Computed values

crystal & space group & case & functional & remark & result \\
\hline
Ag3TaS4 & Pmn21 & - & r2SCAN meta-GGA & - & Ag RMS displacement per axis at 298 K 0.221 Å; Ta RMS displacement per axis at 298 K 0.123 Å; S RMS displacement per axis at 298 K 0.165 Å \\
BaY$_{2}$MgO$_{5}$ & Immm & - & r2SCAN meta-GGA & - & average vibrational frequency of the barium atoms 94 cm-1; average vibrational frequency of the yttrium atoms 198 cm-1; average vibrational frequency of the magnesium atoms 363 cm-1; average vibrational frequency of the oxygen atoms 376 cm-1 \\
Ce$_{3}$AlVS$_{7}$ & P6$_{3}$ & at T = 300 K & r2SCAN meta-GGA & - & ω at 50% κ$_{ph}$ accumulation 38 cm-1; ω at 90% κ$_{ph}$ accumulation 123 cm-1 \\
CdRhF6 & R-3 & - & r2SCAN meta-GGA & - & averaged Cd self-IFC 144 N/m; averaged Rh self-IFC 746 N/m; averaged F self-IFC 127 N/m \\
tetragonal calcium dichloride & - & conduction-band electrons & HSE06 + spin-orbit coupling & - & Seebeck coefficient (1e+18 cm⁻³ doping, 600 K) -603 μV K⁻¹; Seebeck coefficient (1e+19 cm⁻³ doping, 600 K) -406 μV K⁻¹; Seebeck coefficient (1e+20 cm⁻³ doping, 600 K) -217 μV K⁻¹; Seebeck coefficient (1e+21 cm⁻³ doping, 600 K) -92 μV K⁻¹ \\
Ni$_{2}$PdTiO$_{6}$ & R3 & - & r²SCAN+U and HSE06 & - & C15 14.8 GPa \\
Ag$_{2}$ZnGeTe$_{4}$ & I-4 & - & r²SCAN+rVV10 & - & cell volume per atom 30.0 Å³ per atom \\
ZnAlON & Pca2$_{1}$ & - & r2SCAN meta-GGA & - & averaged Zn self-IFC 175 N/m; averaged Al self-IFC 388 N/m; averaged O self-IFC 281 N/m; averaged N self-IFC 300 N/m \\
HgBeS2 & Pna21 & - & r2SCAN meta-GGA & - & frequency of the strongest IR mode 507 cm-1; band strength A of the most intense IR absorption 547 km/mol; total integrated IR intensity 2036 km/mol; max. polar LO freq. 581 cm-1 \\
K$_{6}$MnTe$_{4}$ & P6$_{3}$mc & - & r²SCAN+rVV10 and HSE06 & signs depend on the cell's orientation & piezoelectric constant d15 2.7 pC/N; piezoelectric constant d31 15.5 pC/N; piezoelectric constant d33 -46.5 pC/N \\
Y$_{2}$S$_{3}$ (diyttrium trisulfide) & Pnma & at T = 300 K & r2SCAN meta-GGA & - & ω at 50% κ$_{ph}$ accumulation 65 cm-1; ω at 90% κ$_{ph}$ accumulation 153 cm-1 \\
Ba$_{4}$AsPO & Cmcm & hole-type charge carriers & r²SCAN + spin-orbit coupling & The undoped crystal's own electrons and holes change the coefficient by 10 μV/K or more up to 10¹⁸ per cm³ at 900 K, and the second set's often at heavier doping and lower temperature too. Those values hang on the gap, and on giving electrons and holes the same relaxation time. r2SCAN usually makes a gap too narrow. HSE06 gives these bands a gap of 1.19 eV & Seebeck coefficient (1e+18 cm⁻³ doping, 600 K) 614 μV K⁻¹; Seebeck coefficient (1e+19 cm⁻³ doping, 600 K) 419 μV K⁻¹; Seebeck coefficient (1e+20 cm⁻³ doping, 600 K) 248 μV K⁻¹; Seebeck coefficient (1e+21 cm⁻³ doping, 600 K) 119 μV K⁻¹ \\